First-principles data

| crystal | system | method | remark | initial-state chemical shift of the O 1s binding energy from its mean in the defect-free film [eV] | initial-state O 1s core-level shift (CLS) from the same atom's binding energy in the pristine structure [eV] |
|---|---|---|---|---|---|
| amorphous InZnO_x (In/Zn = 5/1) | O atom (neighbours Zn at 2.00 Å (which has 5 O), In at 2.09 Å (6 O), In at 2.12 Å (6 O); 2.66 Å from the defect) at an O vacancy (charge +2; the missing O was bonded to 4 In; nearest metals In at 2.0 Å, In at 2.5 Å, In at 2.9 Å, In at 3.0 Å and Zn at 3.2 Å) | r²SCAN | not checked against measurements; a learned potential made the glass; includes a lasting rearrangement of the glass; without the cell's charged background, about 0.2 eV higher per unit of positive charge; with the core hole its sign may differ | -0.67 | -0.71 |
| glassy InGaZnO<sub>4</sub> | O atom (bonded to 3 In and 1 Zn; 4.00 Å from the defect) at an O vacancy with one H 4.0 Å away (charge -1; as H on metal; the missing O was bonded to 1 In, 1 Ga and 1 Zn; the metals nearest to the vacant site are Ga at 1.4 Å, In at 1.7 Å, Zn at 2.2 Å, Zn at 3.3 Å and In at 3.5 Å) | r²SCAN | not checked against measurements; a learned potential made the glass; metals trap two of the electrons, and in HSE06 such forms are almost never as stable as charge +1; without the cell's charged background, about 0.2 eV higher per unit of positive charge; with the core hole its sign may differ | 0.15 | 0.07 |
| amorphous In-Ga-Zn oxide (In:Ga:Zn = 3:2:1) | O atom (neighbours Ga at 2.08 Å (which has 4 O), In at 2.09 Å (5 O), In at 2.14 Å (5 O), In at 2.50 Å (6 O); 2.47 Å from the defect) at an O vacancy (charge +2; the missing O was bonded to 1 In, 1 Ga and 1 Zn; nearest metals Ga at 2.2 Å, In at 2.5 Å, Zn at 2.6 Å, In at 3.1 Å and Ga at 3.5 Å) | r²SCAN | not checked against measurements; a learned potential made the glass; without the cell's charged background, about 0.2 eV higher per unit of positive charge; with the core hole its sign may differ | 0.93 | 1.11 |
| amorphous GaZnO_x (Ga/Zn = 1/5) | O atom (bonded to 2 Ga and 2 Zn; 3.19 Å from the defect) at an O vacancy (charge 0; the missing O was bonded to 1 Ga and 2 Zn; nearest metals Ga at 1.5 Å, Zn at 1.5 Å, Zn at 2.2 Å, Zn at 3.2 Å and Zn at 3.6 Å) | r²SCAN | not checked against measurements; a learned potential made the glass; with the core hole its sign may differ | 0.47 | -0.29 |
| amorphous In-Ga-Zn-O (In:Ga:Zn = 3:1:1) | O atom (neighbours Zn at 1.89 Å (which has 4 O), Zn at 1.94 Å (3 O), In at 2.05 Å (4 O); 2.42 Å from the defect) at an O vacancy holding one H (charge +1; as H on metal; the missing O was bonded to 2 In and 2 Zn; nearest metals Zn at 1.9 Å, Zn at 1.9 Å, In at 2.1 Å, In at 2.5 Å and Zn at 3.7 Å) | r²SCAN | not checked against measurements; a learned potential made the glass; without the cell's charged background, about 0.2 eV higher per unit of positive charge; with the core hole its sign may differ | -0.26 | 0.40 |
| amorphous InZnO_x (In/Zn = 1/2) | O atom (bonded to 2 In and 2 Zn; 3.38 Å from the defect) at interstitial H (charge +1; as a hydroxyl; nearest metals Zn at 2.4 Å, Zn at 2.5 Å, Zn at 2.6 Å, In at 2.7 Å and Zn at 3.0 Å) | r²SCAN | not checked against measurements; a learned potential made the glass; without the cell's charged background, about 0.2 eV higher per unit of positive charge; with the core hole its sign may differ | 0.14 | 0.04 |
| amorphous In-Ga-Zn-O (In:Ga:Zn = 1:1:4) | O atom (bonded to 1 Ga and 3 Zn; 3.43 Å from the defect) at an O vacancy with one H 4.2 Å away (charge -1; as H on metal; the missing O was bonded to 4 Zn; the metals nearest to the vacant site are Zn at 1.5 Å, Zn at 1.7 Å, In at 2.1 Å, Zn at 2.7 Å and Zn at 3.3 Å) | r²SCAN | not checked against measurements; a learned potential made the glass; it may ionize in a larger cell; metals trap two of the electrons, and in HSE06 such forms are almost never as stable as charge +1; without the cell's charged background, about 0.2 eV higher per unit of positive charge; with the core hole its sign may differ | 0.40 | 0.06 |
| amorphous In-Ga-Zn-O (In:Ga:Zn = 1:3:2) | O atom (bonded to 2 In, 1 Ga and 1 Zn; 3.69 Å from the defect) at an O vacancy (charge +2; the missing O was bonded to 1 In, 2 Ga and 1 Zn; nearest metals In at 2.1 Å, Zn at 2.3 Å, Ga at 2.4 Å, Ga at 2.4 Å and In at 2.8 Å) | r²SCAN | not checked against measurements; a learned potential made the glass; without the cell's charged background, about 0.2 eV higher per unit of positive charge; with the core hole its sign may differ | 0.00 | 0.19 |
| amorphous InZnO_x (In/Zn = 1/5) | O atom (of a hydroxyl; neighbours Zn at 2.02 Å (which has 4 O), In at 2.21 Å (6 O), In at 2.42 Å (5 O); H at 0.986 Å; 0.99 Å from the defect) at interstitial H (charge -1; as a hydroxyl; nearest metals Zn at 2.5 Å, Zn at 2.5 Å, Zn at 2.6 Å, Zn at 2.7 Å and In at 2.9 Å) | r²SCAN | not checked against measurements; a learned potential made the glass; it may ionize in a larger cell; metals trap two of the electrons, and in HSE06 such forms are almost never as stable as charge +1; includes a lasting rearrangement of the glass; without the cell's charged background, about 0.2 eV higher per unit of positive charge; with the core hole its sign may differ | 0.95 | 0.88 |
| amorphous In-Ga-Zn-O (In:Ga:Zn = 1:1:2) | O atom (bonded to 3 In; 3.46 Å from the defect) at interstitial H (charge -1; as H on metal; nearest metals Zn at 1.6 Å, In at 1.9 Å, Ga at 2.5 Å, Ga at 3.0 Å and Ga at 3.4 Å) | r²SCAN | not checked against measurements; a learned potential made the glass; usually not the lowest form at this charge; includes a lasting rearrangement of the glass; without the cell's charged background, about 0.2 eV higher per unit of positive charge; with the core hole its sign may differ | -0.89 | -0.06 |
| amorphous In-Ga oxide (In:Ga = 1:5) | O atom (bonded to 3 Ga; 3.32 Å from the defect) at interstitial H (charge +1; as a hydroxyl; nearest metals Ga at 2.4 Å, Ga at 2.5 Å, Ga at 2.6 Å, In at 2.8 Å and Ga at 2.8 Å) | r²SCAN | not checked against measurements; a learned potential made the glass; without the cell's charged background, about 0.2 eV higher per unit of positive charge; with the core hole its sign may differ | 0.98 | 0.12 |
| amorphous InGaO_x (In/Ga = 3/1) | O atom (bonded to 3 In and 1 Ga; 2.58 Å from the defect) at an O vacancy with one H 2.3 Å away (charge -1; as H on metal; the missing O was bonded to 3 In; the metals nearest to the vacant site are In at 1.3 Å, In at 2.0 Å, In at 2.5 Å, In at 3.7 Å and In at 3.8 Å) | r²SCAN | not checked against measurements; a learned potential made the glass; the structure isn't a minimum in HSE06; it may ionize in a larger cell; metals trap two of the electrons, and in HSE06 such forms are almost never as stable as charge +1; without the cell's charged background, about 0.2 eV higher per unit of positive charge; with the core hole its sign may differ | 0.03 | -0.14 |
| amorphous GaZnO_x (Ga/Zn = 2/1) | O atom (bonded to 2 Ga and 1 Zn; 3.16 Å from the defect) at an O vacancy holding one H (charge +1; as H on metal; the missing O was bonded to 3 Ga; nearest metals Ga at 1.7 Å, Ga at 2.1 Å, Ga at 3.0 Å, Ga at 3.0 Å and Zn at 3.1 Å) | r²SCAN | not checked against measurements; a learned potential made the glass; without the cell's charged background, about 0.2 eV higher per unit of positive charge; with the core hole its sign may differ | -0.20 | 0.06 |
| amorphous In-Ga-Zn-O (In:Ga:Zn = 5:1:3) | O atom (bonded to 1 In, 1 Ga and 2 Zn; 2.49 Å from the defect) at an O vacancy (charge 0; the missing O was bonded to 1 In, 1 Ga and 1 Zn; nearest metals Ga at 1.4 Å, Zn at 1.6 Å, In at 2.1 Å, Zn at 3.3 Å and Zn at 3.4 Å) | r²SCAN | not checked against measurements; a learned potential made the glass; with the core hole its sign may differ | 0.00 | 0.20 |
| amorphous In-Ga-Zn oxide (In:Ga:Zn = 2:1:3) | O atom (bonded to 1 In and 2 Ga; 3.99 Å from the defect) at an O vacancy holding one H (charge -1; as H on metal; the missing O was bonded to 1 In and 3 Zn; nearest metals In at 1.6 Å, Zn at 2.0 Å, Zn at 2.0 Å, Zn at 2.2 Å and Zn at 3.1 Å) | r²SCAN | not checked against measurements; a learned potential made the glass; it may ionize in a larger cell; metals trap two of the electrons, and in HSE06 such forms are almost never as stable as charge +1; without the cell's charged background, about 0.2 eV higher per unit of positive charge; with the core hole its sign may differ | 0.04 | -0.02 |
| amorphous Ga-Zn oxide (Ga:Zn = 1:2) | O atom (bonded to 1 Ga and 3 Zn; 3.20 Å from the defect) at an O vacancy (charge +2; the missing O was bonded to 1 Ga and 3 Zn; nearest metals Zn at 2.1 Å, Zn at 2.3 Å, Zn at 2.5 Å, Ga at 3.1 Å and Zn at 3.3 Å) | r²SCAN | not checked against measurements; a learned potential made the glass; includes a lasting rearrangement of the glass; without the cell's charged background, about 0.2 eV higher per unit of positive charge; with the core hole its sign may differ | 0.22 | 0.18 |